When Zr15N16 in #2 is calculated with hybrid DFT (HSE06), the calculated energy band gap is 0.00 eV.
We ran DFT (r2SCAN) on Ac3ZnGe in #12 and found that its calculated energy band gap is 0.00 eV.
When CrAlSi in Cm is calculated with DFT (r2SCAN), the calculated energy band gap is 0.00 eV.
When Ba2GaRuO6 in #225 is calculated with hybrid DFT (HSE06), the calculated energy band gap is 2.24 eV.
We ran hybrid DFT (HSE06) on C10H16CoO10 in #2 and found that its calculated energy band gap is 4.13 eV.
When C12H22Si2 in #14 is calculated with hybrid DFT (HSE06), the calculated energy band gap is 5.33 eV.
We ran hybrid DFT (HSE06) on AsIO5 in #9 and found that its calculated energy band gap is 3.90 eV.
When PbCdF4 in #123 is calculated with hybrid DFT (HSE06), the calculated energy band gap is 4.57 eV.
When BaAg3S3 in P63/m is calculated with hybrid DFT (HSE06), the calculated energy band gap is 0.00 eV.
We ran hybrid DFT (HSE06) on Ca5Mn4O9 in #8 and found that its calculated energy band gap is 3.88 eV.
When TaWSe4 in #187 is calculated with hybrid DFT (HSE06), the calculated energy band gap is 0.00 eV.
We ran DFT (r2SCAN) on Cu5Ag in #123 and found that its calculated energy band gap is 0.00 eV.